Calculated properties

We ran HSE06 + SOC on hole-type charge carriers in GaSe (P-6m2) and found that its Seebeck coefficient at 600 K (doping 1e+18 per cm³) is 522 μV/K, its Seebeck coefficient at 600 K (doping 1e+19 per cm³) is 326 μV/K, its Seebeck coefficient at 600 K (doping 1e+20 per cm³) is 146 μV/K and its Seebeck coefficient at 600 K (doping 1e+21 per cm³) is 16 μV/K. When negative charge carriers (e⁻) in Cu<sub>2</sub>ZrSe<sub>2</sub>S (C2/m) is calculated with HSE06 + SOC, the Seebeck coefficient at 600 K (doping 1e+18 per cm³) is -596 μV/K, the Seebeck coefficient at 600 K (doping 1e+19 per cm³) is -398 μV/K, the Seebeck coefficient at 600 K (doping 1e+20 per cm³) is -210 μV/K and the Seebeck coefficient at 600 K (doping 1e+21 per cm³) is -43 μV/K.